the gas-phase dissociation MoH6⁻ → MoH5⁻ + H by ωB97M-V//ωB97X-D3(BJ) (remark: not checked against measurements) -> ΔE_diss(0 K) 2.48 eV
the gas-phase dissociation GeHMe2⁺ → GeMe2 + H⁺ by ωB97M-V//ωB97X-D3(BJ) (remark: not checked against measurements; a structure keeps a stray imaginary mode) -> ΔE_diss(0 K) 8.99 eV
gas-phase dissociation Htfac⁺ (rearranged) → CF3C(OH)CHCO + CH3⁺, parent molecule: trifluoroacetylacetone (enol) by ωB97M-V//ωB97X-D3(BJ) (remark: not checked against measurements) -> ΔE_diss(0 K) 4.29 eV
gas-phase dissociation Ru(allyl)I⁻ → RuI + allyl⁻ by ωB97M-V//ωB97X-D3(BJ) (remark: not checked against measurements) -> ΔE_diss(0 K) 4.38 eV
gas-phase dissociation AsH2(OEt)⁻ → AsH2 + OEt⁻ by ωB97M-V//ωB97X-D3(BJ) (remark: not checked against measurements; the ion is at best metastable) -> ΔE_diss(0 K) 0.84 eV
the gas-phase dissociation SnO2⁻ → SnO⁻ + O by ωB97M-V//ωB97X-D3(BJ) (remark: not checked against measurements) -> ΔE_diss(0 K) 3.98 eV
I⁻ + Fe(CO) dissociation channel of isolated FeI(CO)⁻ by ωB97M-V//ωB97X-D3(BJ) (remark: not checked against measurements; spin-contaminated; a ground state's spin is unsure) -> ΔE_diss(0 K) 2.28 eV
loss of neutral OH from gas-phase V(OH)⁻ to give V⁻ by ωB97M-V//ωB97X-D3(BJ) (remark: not checked against measurements) -> ΔE_diss(0 K) 4.60 eV
gas-phase dissociation NbCl4(SMe)⁺ → NbCl4 + SMe⁺ by ωB97M-V//ωB97X-D3(BJ) (remark: not checked against measurements) -> ΔE_diss(0 K) 2.30 eV
gas-phase dissociation In(C5Me5)⁻ → In⁻ + C5Me5 by ωB97M-V//ωB97X-D3(BJ) (remark: not checked against measurements; an atom's spin-orbit lowering may be too small; the ion is at best metastable) -> ΔE_diss(0 K) 2.30 eV
gas-phase dissociation ZrCl4(NHMe2)⁺ (in loosely held pieces) → ZrCl3(NHMe2) + Cl⁺ by ωB97M-V//ωB97X-D3(BJ) (remark: not checked against measurements) -> ΔE_diss(0 K) 8.75 eV
the gas-phase dissociation AlH(NEtMe2)⁺ → Al(NEtMe2) + H⁺ by ωB97M-V//ωB97X-D3(BJ) (remark: not checked against measurements) -> ΔE_diss(0 K) 10.51 eV
loss of neutral SH from gas-phase Bi(SH)⁻ to give Bi⁻ by ωB97M-V//ωB97X-D3(BJ) (remark: not checked against measurements) -> ΔE_diss(0 K) 2.63 eV
the gas-phase dissociation nPrCHO⁺ → CH2CH2CHO⁺ (much stretched) + CH3, parent molecule: butanal by ωB97M-V//ωB97X-D3(BJ) (remark: not checked against measurements; DFT may falsely share the charge between the ion's pieces) -> ΔE_diss(0 K) 2.17 eV
gas-phase dissociation CH2tBu⁺ (rearranged) → Me2C=CH2⁺ + CH3, parent molecule: neopentyl radical by ωB97M-V//ωB97X-D3(BJ) (remark: not checked against measurements) -> ΔE_diss(0 K) 3.39 eV
the gas-phase dissociation ZnF(NH2)⁺ → ZnF + NH2⁺ by ωB97M-V//ωB97X-D3(BJ) (remark: not checked against measurements) -> ΔE_diss(0 K) 5.02 eV
gas-phase dissociation Al(CH2tBu)Cl2⁺ → Al(CH2tBu)Cl + Cl⁺ by ωB97M-V//ωB97X-D3(BJ) (remark: not checked against measurements) -> ΔE_diss(0 K) 8.98 eV
reaction WOCl₄(C₂H₄)⁺(g, rearranged) → WOCl₃(C₂H₄)⁺(g) + Cl(g) by ωB97M-V//ωB97X-D3(BJ) (remark: not checked against measurements) -> ΔE_diss(0 K) 1.19 eV
gas-phase dissociation In(C5Me5)Me⁻ (rearranged) → In(C5Me5)⁻ + CH3 by ωB97M-V//ωB97X-D3(BJ) (remark: not checked against measurements; a structure keeps a stray imaginary mode) -> ΔE_diss(0 K) 2.27 eV
the gas-phase dissociation SiHEt2⁺ → SiEt2⁺ + H by ωB97M-V//ωB97X-D3(BJ) (remark: not checked against measurements) -> ΔE_diss(0 K) 3.86 eV
I⁻ + CHI dissociation channel of isolated CHI₂⁻ by ωB97M-V//ωB97X-D3(BJ) (remark: not checked against measurements; a ground state's spin is unsure) -> ΔE_diss(0 K) 1.38 eV
gas-phase dissociation AlMe3(OH2)⁻ → AlMe2(OH2) + CH3⁻ by ωB97M-V//ωB97X-D3(BJ) (remark: not checked against measurements; more diffuse functions might bind the anion more) -> ΔE_diss(0 K) 3.83 eV
the gas-phase dissociation OsO2F⁺ → OsO2 + F⁺ by ωB97M-V//ωB97X-D3(BJ) (remark: not checked against measurements) -> ΔE_diss(0 K) 12.13 eV
the gas-phase dissociation NiCl2(cod)⁺ (rearranged) → NiCl(cod)⁺ + Cl, cod: 1,5-cyclooctadiene by ωB97M-V//ωB97X-D3(BJ) (remark: not checked against measurements; spin-contaminated; a ground state's spin is unsure) -> ΔE_diss(0 K) 1.64 eV